Within SevenNet-0 (machine-learned potential), Ti₂VHfO₈ [Cmm2] (remark: without LO-TO splitting) is found to have a highest zone-center phonon of 761 cm⁻¹.
NaBr [Fm-3m] (constrained to the NaCl lattice) was studied in PBE, where its hole mass (harmonic mean over directions) equals 0.876 m_e.
Within SevenNet-0 (machine-learned potential), SnAg₂F₆ [P-31m] is found to have a volume of 16.3 Å³ per atom.
In the lab, TiO2 (P42/mnm) shows a smallest direct gap of 3.2 eV (rutile). Within HSE06, rutile TiO2 [P42/mnm] is found to have a calculated smallest direct gap of 3.243 eV.
Within PBEsol, TiZnCdSe₄ [I-4] (+3% biaxial (001) strain at constant perpendicular cell length) is found to have a mean distance to the nearest neighbour of 2.456 Å, a shortest distance from Se to its first shell of neighbours of 2.410 Å and a longest distance from Se to its first shell of neighbours of 2.652 Å.
PtCu5 [C2/m] (+0.5% uniaxial strain along [001]) was studied in TPSS, where its density of states within about 0.2 eV of the Fermi level equals 0.314 states/eV per atom.
Within PBE, Ta₂O₅ [Cmmm] ((001) in-plane biaxial strain of -3%) is found to have a longest distance from O to its first shell of neighbours of 2.156 Å and a strain normal to the (001) plane of 0.340 %.
Within LDA, a two-dimensional (2D) nanosheet of MoSe₂ (both in-plane lattice constants changed by -2%) is found to have an electron affinity of 3.99 eV.
famatinite Ga₀.₇₅Al₀.₂₅As (+1.5% biaxial (100) strain at constant perpendicular cell length) was studied in r²SCAN, where its lowest optical phonon at the zone centre (negative if imaginary) equals 86.32 cm⁻¹.
A two-dimensional (2D) nanosheet of BiSb₃Se₃Te₃ (both in-plane lattice constants changed by -1.2%) was studied in PBEsol, where its mean distance to the nearest neighbour equals 2.888 Å, its height between the outermost atoms equals 7.228 Å, its shortest distance from Bi to its first shell of neighbours equals 2.858 Å and its longest distance from Bi to its first shell of neighbours equals 3.051 Å.
TiSi₅N₈ [I-4] (P = 9 GPa) was studied in PET-MAD-S 1.6+D3(BJ) (machine-learned potential), where its volume equals 9.6 Å³ per atom.
Within PBE, Sn₄AuIn₄Ag [C2] (constrained to the CuIn₄AuSn₄ lattice) is found to have a density of states within about 0.2 eV of the Fermi level of 0.453 states/eV per atom.